DFT results

With r2SCAN meta-GGA, we obtain for the (100) surface of HfVSi2 in Pbam a surface energy per unit area of 2.10 J/m2.

With r2SCAN meta-GGA, we obtain for the (001) surface of HfGe2 in Amm2 a surface energy per unit area of 0.91 J/m2.

Calculations on monoclinic AlCo3Si5(11-1) surface in #15 (without spin polarization) with r2SCAN meta-GGA yield a surface energy per unit area of 1.94 J/m2.

Calculations on monoclinic HfMo7N12(023) surface in #8 with r2SCAN meta-GGA yield a surface energy per unit area of 1.81 J/m2.

Calculations on the (110) surface of Ba2CaMoO6 in I4/m with r²SCAN+rVV10 yield a surface energy per unit area of 1.15 J/m2.

With r²SCAN+rVV10, we obtain for cubic Ag2Cl4Mg(210) surface in #227 a surface energy per unit area of 0.35 J/m2.

Calculations on orthorhombic K2Te4Zn3(123) surface in #72 with r²SCAN+rVV10 yield a surface energy per unit area of 0.32 J/m2.

With r²SCAN+rVV10, we obtain for tetragonal In3KSe4Te2Tl2(100) surface in #140 a surface energy per unit area of 0.32 J/m2.

With r²SCAN+rVV10, we obtain for the (101) surface of AgCuZnSiS4 in I-4 a surface energy per unit area of 0.68 J/m2.

Calculations on triclinic Cl24Cs11I12LiPd6(2-11) surface in #1 with r2SCAN meta-GGA yield a surface energy per unit area of 0.12 J/m2.

Calculations on orthorhombic Pt2Ta(013) surface in #62 with r2SCAN meta-GGA yield a surface energy per unit area of 2.37 J/m2.

With r2SCAN meta-GGA, we obtain for trigonal Ba5Cl10O8Si4(0001) surface in #164 a surface energy per unit area of 0.02 J/m2.

With r2SCAN meta-GGA, we obtain for tetragonal Al2LiMg2Ni3(001) surface in #123 (without spin polarization) a surface energy per unit area of 0.68 J/m2.

Calculations on calcite-type BO3Sc(10-14) surface with DFT (PBEsol) yield a surface energy per unit area of 0.85 J/m2.

Calculations on orthorhombic Cs2O7W2(100) surface in #18 with r²SCAN+U+rVV10 yield a surface energy per unit area of 0.30 J/m2.

Calculations on the (001) surface of Ti2ReAl in Pmma with r2SCAN meta-GGA yield a surface energy per unit area of 1.90 J/m2.

Calculations on hexagonal Mg3Sc2Si3(10-13) surface in #193 with r2SCAN meta-GGA yield a surface energy per unit area of 1.06 J/m2.

Calculations on trigonal Au4IrPd11Sb3Sn13(10-11) surface in #156 with DFT-LDA yield a surface energy per unit area of 1.13 J/m2.

With r2SCAN meta-GGA, we obtain for the (001) surface of Ba2SrLaRu2Nb2O12 in P42/nnm a surface energy per unit area of 1.27 J/m2.

With r2SCAN meta-GGA, we obtain for cubic N7Ti6Zr2(100) surface in #225 a surface energy per unit area of 1.57 J/m2.

With r2SCAN meta-GGA, we obtain for orthorhombic GaRu3Sc2(021) surface in #65 a surface energy per unit area of 2.01 J/m2.

Calculations on rhombohedral O2Zr3(11-23) surface in #167 with r2SCAN meta-GGA yield a surface energy per unit area of 1.66 J/m2.

With r2SCAN meta-GGA, we obtain for triclinic Ga4Hf12N9Y6(100) surface in #2 a surface energy per unit area of 1.99 J/m2.

With r2SCAN meta-GGA, we obtain for orthorhombic Cl4PbPt(011) surface in #36 (remark: may be polar) a surface energy per unit area of 0.16 J/m2.